Simulation summary

orthorhombic Cu3AgTiTe4 [I222] (ε_biax = -1.6% in the (001) plane) was studied in PBEsol, where its volume equals 23.7 Å3/atom.
trigonal ordered Sr0.5Ca0.5O [P-3m1] (ordered, space group P-3m1, 38% unlike pairs) was studied in r2SCAN, where its volume equals 15.3 Å3/atom.
rhombohedral Y2SSe2 [R3m] was studied in LDA (VWN), where its directional harmonic mean hole mass ⟨1/mh*⟩⁻¹ equals 0.965 mₑ.
WTa3S8 [P-6m2] was studied in mBEEF, where its calculated VBM–CBM gap equals 0.00 eV.
Within r2SCAN, orthorhombic Cd2BeS2Se [Imm2] is found to have a formation energy per atom of -0.86 eV/atom.
tetragonal WCr2PtC [P4/mmm] was studied in MACE-MPA-0 (machine-learned potential), where its arithmetic mean of the Voigt and Reuss shear moduli equals 124.6 GPa, its modulus of elasticity (Hill average) equals 324.7 GPa, its maximum phonon frequency at Γ (simulation cell) equals 854.2 cm⁻¹, its νH equals 0.303, its longitudinal wave speed cL in a polycrystal equals 5.809 km/s and its shear sound speed (polycrystalline) equals 3.088 km/s.
cubic MoNi7 [Fm-3m] (ε_biax = -3% in the (001) plane) was studied in r2SCAN, where its D_calc equals 9.705 g/cc, its average nearest-neighbor distance equals 2.429 angstrom, its shortest Mo–neighbor distance in the first coordination shell equals 2.429 angstrom, its longest Mo bond length in the first coordination shell equals 2.515 angstrom and its strain component in the direction normal to (001) equals 3.795 %.
orthorhombic ordered ZnSe0.25S0.25Te0.5 [Ama2] was studied in PET-OMat-S (machine-learned potential), where its arithmetic mean of the Voigt and Reuss shear moduli equals 24.34 GPa, its modulus of elasticity (Hill average) equals 62.99 GPa, its maximum phonon frequency at Γ (simulation cell) equals 279.2 cm⁻¹, its total energy with respect to the I-4-ordered phase equals 6.736 meV atom⁻¹, its νH equals 0.294 and its longitudinal wave speed cL in a polycrystal equals 4.042 km/s.
Within ωB97X, monoclinic Ag2SiS3 [P2_1/c] (+3% axial strain along [010] at fixed cross-section) is found to have a calculated direct gap Eg,dir of 7.405 eV.
LiFeO3 [R-3] was studied in SOGGA, where its electron effective mass m* equals 2.74 mₑ.
Within r2SCAN, tetragonal ordered BaAg2In1.5Ga0.5 [P-4m2] (uniaxial strain ∥ [110]: +1%) is found to have a cell length a of 4.813 angstrom, a c of 11.35 angstrom, a D_calc of 7.075 g/cc, an average nearest-neighbor distance of 2.964 angstrom, a shortest Ba–neighbor distance in the first coordination shell of 3.647 angstrom and a longest Ba bond length in the first coordination shell of 3.756 angstrom.
Within r2SCAN, monoclinic Pt3AgNi4 [P2/m] is found to have an electronic DOS in a window of about ±0.2 eV centered on the Fermi energy of 0.625 states/eV per atom, a DOS spin polarization near EF of -44.45 % and a maximum atom-resolved spin moment of 0.916 μB.